{"formula": "Cd4SSe2Te", "sg": "Amm2", "case": "neutral Te-on-S antisite, 32-atom cell, from the pure elements", "xc": "DFT (r2SCAN)", "defect formation enthalpy ΔH_f [eV]": 0.4}
{"formula": "triclinic GeSiC", "sg": "P1", "case": "neutral germanium-site vacancy (V_Ge) (site 1 of 4), calculated in a cell of 48 atoms", "xc": "r²SCAN+SOC", "D(E) averaged from about 0.4 eV below to about 0.4 eV above E_F [states/eV per atom]": 0.117}
{"formula": "orthorhombic MgV4O10", "sg": "Amm2", "case": "titanium incorporated on the vanadium sublattice (Ti_V) (9-fold site), 1 out of 12", "xc": "DFT (r2SCAN)", "D(E) averaged from about 0.4 eV below to about 0.4 eV above E_F [states/eV per atom]": 0.176, "spin polarization near the Fermi level [%]": 90.56, "M_tot per cell [Bohr magnetons]": 5, "maximum atom-resolved spin moment [Bohr magnetons]": 0.669}
{"formula": "monoclinic FeRuPd6Ni4", "sg": "C2/m", "xc": "SevenNet-l3i5 (machine-learned potential)", "G_H [GPa]": 60.98, "polycrystalline Young's modulus (Hill) [GPa]": 163.5, "highest zone-center phonon frequency of the computed cell [1/cm]": 253.1, "mixing energy relative to FePd3Ni2 and RuPd3Ni2 in the Cmmm structure [meV atom⁻¹]": -3.024, "isotropic Poisson ratio (VRH)": 0.340, "aggregate compressional wave velocity V_P [km s⁻¹]": 4.925}